Calculated properties

Mo5NiGe2 in I4/mcm, compare: mixture
functional: RPBE
band gap in RPBE: 0.00 eV